At the DFT (r2SCAN) level, cubic CaPd₂Tl (#225) shows a width of the energy window where the principal components of Re ε differ in sign of 0.00 eV, a chroma in the L*a*b* color space of 13, a lightness L* of 77, an a* (redness/greenness) of 8, a b* value of 10 and a minimum plasma energy over polarizations of 6.42 eV.

At the DFT (r2SCAN) level, HgMo₆S₈ Chevrel phase shows a width of the energy window where the principal components of Re ε differ in sign of 0.00 eV, a chroma in the L*a*b* color space of 3, a lightness L* of 72, an a* (redness/greenness) of 2, a b* value of -1 and a minimum plasma energy over polarizations of 1.70 eV.

At the DFT (r2SCAN) level, rhombohedral Hf₄CN₃ (#166) shows a width of the energy window where the principal components of Re ε differ in sign of 0.00 eV, a chroma in the L*a*b* color space of 45, a lightness L* of 92, an a* (redness/greenness) of -7, a b* value of 44 and a minimum plasma energy over polarizations of 6.23 eV.

At the DFT (r2SCAN) level, ScPtSi (Pnma) shows a width of the energy window where the principal components of Re ε differ in sign of 0.00 eV, a chroma in the L*a*b* color space of 3, a lightness L* of 72, an a* (redness/greenness) of 3, a b* value of 1 and a minimum plasma energy over polarizations of 3.12 eV.

According to r²SCAN+rVV10, CrB-type ScSi has a width of the energy window where the principal components of Re ε differ in sign of 0.41 eV, a chroma in the L*a*b* color space of 4, a lightness L* of 71, an a* (redness/greenness) of 0.00, a b* value of -4 and a minimum plasma energy over polarizations of 2.38 eV.

At the DFT (r2SCAN) level, orthorhombic SrInGa (#62) shows a width of the energy window where the principal components of Re ε differ in sign of 0.00 eV, a chroma in the L*a*b* color space of 4, a lightness L* of 83, an a* (redness/greenness) of -4, a b* value of -1 and a minimum plasma energy over polarizations of 2.12 eV.

According to r²SCAN+rVV10, tetragonal Hf₂CuGaSb₂ (#115) has a width of the energy window where the principal components of Re ε differ in sign of 0.00 eV, a chroma in the L*a*b* color space of 12, a lightness L* of 79, an a* (redness/greenness) of -1, a b* value of 12 and a minimum plasma energy over polarizations of 2.90 eV.

At the DFT (r2SCAN) level, hexagonal MgPdGa (#194) shows a width of the energy window where the principal components of Re ε differ in sign of 0.00 eV, a chroma in the L*a*b* color space of 17, a lightness L* of 85, an a* (redness/greenness) of 10, a b* value of 13 and a minimum plasma energy over polarizations of 6.80 eV.

At the DFT (r2SCAN) level, orthorhombic CaPtCd (#62) shows a width of the energy window where the principal components of Re ε differ in sign of 0.00 eV, a chroma in the L*a*b* color space of 2, a lightness L* of 78, an a* (redness/greenness) of 2, a b* value of 2 and a minimum plasma energy over polarizations of 4.24 eV.

According to DFT (r2SCAN), Li2Mg2In (R3m) has a width of the energy window where the principal components of Re ε differ in sign of 0.00 eV, a chroma in the L*a*b* color space of 9, a lightness L* of 86, an a* (redness/greenness) of 5, a b* value of -7 and a minimum plasma energy over polarizations of 5.39 eV.

At the DFT (r2SCAN) level, tetragonal Na₅CaRh₂Ge₂ (#99) shows a width of the energy window where the principal components of Re ε differ in sign of 0.00 eV, a chroma in the L*a*b* color space of 6, a lightness L* of 78, an a* (redness/greenness) of -2, a b* value of 6 and a minimum plasma energy over polarizations of 2.95 eV.

At the r²SCAN+rVV10 level, MgCuGa (Pnma) shows a width of the energy window where the principal components of Re ε differ in sign of 0.00 eV, a chroma in the L*a*b* color space of 2, a lightness L* of 85, an a* (redness/greenness) of 2, a b* value of 0.00 and a minimum plasma energy over polarizations of 5.24 eV.

According to DFT (r2SCAN), cubic MgCu₄Sn (#216) has a width of the energy window where the principal components of Re ε differ in sign of 0.00 eV, a chroma in the L*a*b* color space of 5, a lightness L* of 89, an a* (redness/greenness) of -1, a b* value of 5 and a minimum plasma energy over polarizations of 4.27 eV.

According to DFT (r2SCAN), cubic YPd₂Cd (#225) has a width of the energy window where the principal components of Re ε differ in sign of 0.00 eV, a chroma in the L*a*b* color space of 19, a lightness L* of 74, an a* (redness/greenness) of 0.00, a b* value of 19 and a minimum plasma energy over polarizations of 6.53 eV.

According to DFT (r2SCAN), tetragonal TaSi₂ (#139) has a width of the energy window where the principal components of Re ε differ in sign of 0.00 eV, a chroma in the L*a*b* color space of 3, a lightness L* of 74, an a* (redness/greenness) of 1, a b* value of 3 and a minimum plasma energy over polarizations of 5.04 eV.

According to DFT (r2SCAN), BaIrSn3 (I4mm) has a width of the energy window where the principal components of Re ε differ in sign of 0.00 eV, a chroma in the L*a*b* color space of 2, a lightness L* of 75, an a* (redness/greenness) of 2, a b* value of 1 and a minimum plasma energy over polarizations of 3.23 eV.